Simulation summary

Q: What does rev-vdW-DF2 give for Y_Mo + H adatom pair in a suspended 2H-MoS2 monolayer (remark: an unsure charge correction; such values missed their lab check)?
A: The (-1/-2) CTL above the VBM is 1.79 eV, the (-1/-2) CTL below the CBM is -0.07 eV and the ε(-1/-2) vs. vacuum is -4.37 eV.

Task: estimate the DFT-HSE06 result for the point defect Ru_i in cubic Dy2O3 (remark: a lower state may be missing; less sure for a partly filled d or f shell; the host's gap may be too narrow; this method missed its lab check).
Answer: (+4/+3) CTL above the VBM 0.51 eV, (+4/+3) CTL below the CBM 4.95 eV, (+3/+2) CTL above the VBM 1.39 eV, (+3/+2) CTL below the CBM 4.07 eV, (+2/+1) CTL above the VBM 3.59 eV and (+2/+1) CTL below the CBM 1.88 eV

Q: What does DFT-HSE06 give for substitutional defect Ag_Mo in an unsupported 2H-MoSe2 sheet one monolayer thick (remark: the defect holds the carrier little better than the perfect sheet does; such values missed their lab check)?
A: The (-1/-2) CTL above the VBM is 2.17 eV, the (-1/-2) CTL below the CBM is -0.19 eV and the ε(-1/-2) vs. vacuum is -3.56 eV.

Task: estimate the PBEsol on r2SCAN geometries result for an extra Mn atom in porous organosilicate glass (SiCOH) with two methyl groups to three Si (mean over cells' lowest sites) (remark: not checked against measurements; the glass is a bond-switching model).
Answer: (+2/+1) CTL above the VBM 2.58 eV and (+1/0) CTL above the VBM 2.62 eV

Task: estimate the DFT-r2SCAN result for W_Hf–Si_Hf in monoclinic HfO2 in P2_1/c, #14 (net spin 1 μB at charge +1 and 2 μB at charge 0, in a metastable form at charge 0) (remark: this method missed its lab check).
Answer: (+1/0) CTL above the VBM 3.30 eV and donor ionization energy (+1/0) 1.28 eV

Task: estimate the G₀W₀@r2SCAN + r2SCAN relaxation energies result for the point defect Si_Se in magnesium zinc selenide MgZn3Se4 in P-43m, #215 (an ordered alloy) (remark: a charge may not be stable; the host's gap may be too narrow; not converged with the cell's size; not checked against measurements).
Answer: (+2/+1) CTL above the VBM 1.03 eV and (-1/-2) CTL above the VBM 2.83 eV

Task: estimate the r2SCAN with HSE06 band edges result for interstitial Fe in Si2CN4 in Aea2 (remark: a lower state may be missing; less sure for a partly filled d or f shell; an unsure finite-size correction; the carriers may be the host's own; a charge may not be stable; the host's gap may be too narrow).
Answer: (-2/-3) CTL above the VBM 5.43 eV and (-2/-3) CTL below the CBM 0.35 eV

Q: What does DD-RSH-CAM give for the point defect Ar_i in BN in F-43m, #216 (remark: the carriers may be the host's own; a lower state may be missing; this method missed its lab check)?
A: The (+2/+1) CTL above the VBM is 3.06 eV and the (+2/+1) CTL below the CBM is 3.48 eV.

Q: What does DFT-HSE06 give for the point defect Pd_In in indium aluminum arsenide In3AlAs4 in P-43m, #215 (an ordered alloy) (remark: spin-orbit coupling matters here, and is left out; less sure for a partly filled d or f shell)?
A: The acceptor ionization energy (0/-1) is 0.52 eV and the (0/-1) CTL below the CBM is 0.52 eV.

Q: What does r2SCAN+rVV10 with HSE06 band edges + a hydrogenic model with r2SCAN's band mass give for N on Te's site in rhombohedral Bi2Te3 in R-3m (on the 6c site with 3 Bi + 2 Te neighbours at a mean 3.36 Å) (remark: spin-orbit coupling matters here, and is left out; this method missed its lab check)?
A: The acceptor ionization energy (0/-1) is 0.00 eV and the (0/-1) CTL below the CBM is 0.84 eV.

Q: What does r2SCAN+rVV10 with spin–orbit coupling give for NO group replacing one S atom in a suspended 1T-HfS2 monolayer (remark: such values missed their lab check)?
A: The acceptor ionization energy (0/-1) is 0.25 eV, the (0/-1) CTL below the CBM is 1.31 eV and the ε(0/-1) vs. vacuum is -6.39 eV.

Q: What does DD-RSH-CAM give for K on Al's site in Al4Sb3As in P-43m (an ordered alloy) (remark: spin-orbit coupling matters here, and is left out)?
A: The (-1/-2) CTL above the VBM is 0.84 eV and the (-1/-2) CTL below the CBM is 0.64 eV.

Q: What does G₀W₀@r2SCAN + r2SCAN relaxation energies give for the point defect W_i in HfSiO4 in I4_1/amd, #141 (remark: a lower state may be missing; spin-orbit coupling matters here, and is left out; less sure for a partly filled d or f shell; an unsure finite-size correction; a charge may not be stable; the host's gap may be too narrow; not converged with the cell's size; not checked against measurements)?
A: The (+5/+4) CTL above the VBM is 2.90 eV.

Q: What does DD-RSH-CAM give for the point defect Cl_i in zincblende ZnS in F-43m, #216 (remark: a lower state may be missing; this method missed its lab check)?
A: The (+1/-1) CTL above the VBM is 2.16 eV and the (+1/-1) CTL below the CBM is 1.93 eV.

Task: estimate the DFT-r2SCAN result for v_Ga–S_As in CuAu-I ordered GaInAs2 in P-4m2, #115 (an ordered alloy, in its lowest form at each charge) (remark: not checked against measurements).
Answer: (-1/-2) CTL above the VBM 0.21 eV, linear pressure coefficient of ε(-1/-2) − E_VBM -2 meV/GPa and pressure derivative of the (-1/-2) level depth below the conduction-band minimum 98 meV/GPa

Task: estimate the r2SCAN with HSE06 band edges result for the point defect Ce_Sr in Aurivillius-phase Ta2Bi2SrO9 in Cmc2_1, #36 (remark: less sure for a partly filled d or f shell; the host's gap is unsure; not checked against measurements).
Answer: (+2/+1) CTL above the VBM 2.13 eV and (+2/+1) CTL below the CBM 1.64 eV

Q: What does DD-r2SCAN give for Ni_i–Bi_Si in diamond cubic Si (net spin 0 μB at charge +1 and 1 μB at charge 0) (remark: the pair isn't bound at some charges)?
A: The (+1/0) CTL above the VBM is 0.99 eV and the donor ionization energy (+1/0) is 0.16 eV.

Q: What does DFT-HSE06 give for interstitial H in 2H-WS2 in P63/mmc (net spin 1 μB at charge 0 and 0 μB at charge -1)?
A: The acceptor ionization energy (0/-1) is 1.16 eV and the (0/-1) CTL below the CBM is 0.36 eV.

Task: estimate the DFT-HSE06 result for Cr on Al's site in rhombohedral LaAlO3 in R-3c (in its lowest form at each charge) (remark: not checked against measurements).
Answer: (+1/0) CTL above the VBM 1.45 eV

Task: estimate the r2SCAN with HSE06 band edges result for the point defect Li_Ti in cubic TiSrO3 (remark: the host's gap is unsure; the carriers probably lie mostly on the host's atoms).
Answer: (+1/0) CTL above the VBM 0.58 eV and donor ionization energy (+1/0) 2.75 eV

Task: estimate the r2SCAN with HSE06 band edges result for interstitial F in B-Nb2O5 in C2/c (remark: a lower state may be missing; the host's gap is unsure; the carriers probably lie mostly on the host's atoms; the guest may have taken a host atom's site).
Answer: (+2/+1) CTL above the VBM 1.95 eV, (+2/+1) CTL below the CBM 2.11 eV, (+1/-1) CTL above the VBM 2.05 eV and (+1/-1) CTL below the CBM 2.02 eV

Q: What does DD-r2SCAN give for the point defect Ge_Mg in magnesium oxide MgO in Fm-3m, #225 (net spin 0 μB at charge +2 and 1 μB at charge +1) (remark: one charge is never the lowest (negative U))?
A: The (+2/+1) CTL above the VBM is 5.87 eV and the (+2/+1) CTL below the CBM is 2.75 eV.

Task: estimate the DD-RSH-CAM result for W on Ge's site in Ge4SeS3 in P-1 (an ordered alloy, on the 2i site with 3 S neighbours at a mean 2.44 Å) (remark: spin-orbit coupling matters here, and is left out; less sure for a partly filled d or f shell).
Answer: (+1/0) CTL above the VBM 0.80 eV and donor ionization energy (+1/0) 0.77 eV

Task: estimate the DD-r2SCAN result for the point defect La_Zr in ZrSiO4 in I4_1/amd, #141 (net spin 1 μB at charge 0 and 0 μB at charge -1).
Answer: acceptor ionization energy (0/-1) 1.10 eV and (0/-1) CTL below the CBM 6.58 eV

Q: What does DFT-r2SCAN give for the point defect S_O in hafnium zirconium oxide HfZrO4 in Pc, #7 (on the O site with 2 Hf + 2 Zr neighbours at a mean 2.19 Å, net spin 1 μB at charge +5 and 0 μB at charge +4, in a metastable form at charge +5) (remark: it has rearranged away from the named sites; one charge is never the lowest (negative U); an unsure charge correction; one charge would lose its carrier to a band; a lower structure may be missing; the host itself traps this carrier about as well; this method missed its lab check)?
A: The (+5/+4) CTL above the VBM is -0.47 eV and the (+5/+4) CTL below the CBM is 4.93 eV.

Task: estimate the DD-r2SCAN result for the point defect Sr_Al in wurtzite AlN (net spin 3 μB at charge +2 and 2 μB at charge +1, in a metastable form at charge +1) (remark: the spin is unsure).
Answer: (+2/+1) CTL above the VBM 0.78 eV and (+2/+1) CTL below the CBM 5.87 eV

Q: What does DFT-HSE06 give for the point defect Cl_O in monoclinic ZrO2 in P2_1/c, #14 (on the O site with 3 Zr neighbours at a mean 2.09 Å, net spin 1 μB at charge 0 and 0 μB at charge -1)?
A: The acceptor ionization energy (0/-1) is 5.13 eV and the (0/-1) CTL below the CBM is 0.16 eV.

Task: estimate the DFT-HSE06 result for the point defect Pt_Te in α-TeO2 in P4_12_12, #92 (remark: not converged with the cell's size; spin-orbit coupling matters here, and is left out; less sure for a partly filled d or f shell; the carriers may be the host's own; a charge may not be stable; the host's gap may be too narrow).
Answer: (-2/-4) CTL above the VBM 3.35 eV and (-2/-4) CTL below the CBM 0.85 eV

Q: What does DFT-HSE06 give for the point defect Ru_In in zincblende InP in F-43m, #216 (net spin 0 μB at charge +1 and 1 μB at charge 0)?
A: The (+1/0) CTL above the VBM is 0.83 eV and the donor ionization energy (+1/0) is 0.52 eV.

Task: estimate the DFT-r2SCAN result for C on O's site next to C on O's site in alpha-quartz SiO2 in P3221 (in its lowest form at each charge) (remark: not checked against measurements).
Answer: acceptor ionization energy (0/-1) 5.00 eV

Q: What does r2SCAN with HSE06 band edges give for Fe on Sc's site in cubic Sc2O3 in Ia-3 (on the 8a site with 6 O neighbours at a mean 2.12 Å) (remark: not converged with the cell's size; less sure for a partly filled d or f shell; a charge may not be stable; the host's gap may be too narrow; this method missed its lab check)?
A: The (-1/-2) CTL above the VBM is 5.59 eV and the (-1/-2) CTL below the CBM is 0.10 eV.

Task: estimate the HISS result for interstitial W in zinc-blende GaAs in F-43m (net spin 3 μB at charge +3 and 2 μB at charge +2) (remark: this method missed its lab check).
Answer: (+3/+2) CTL above the VBM 0.15 eV and (+3/+2) CTL below the CBM 1.57 eV